Computed values

According to HSE06 on r2SCAN+rVV10 geometries, polar orthorhombic (Pca21) Hf0.5Zr0.5O2 with Ca on 3.12% of the cation sites and compensating vacancies on 1.56% of the O sites ((001) film at +2% biaxial strain, one quasi-random Zr16Hf15CaO63 cell, lowest unconstrained path found for polarization reversal in 32 formula units) (remark: not checked against measurements; the path passes a structure below both polar states; its saddle is one of uniform reversal) has a switching barrier of 7.8 meV per formula unit.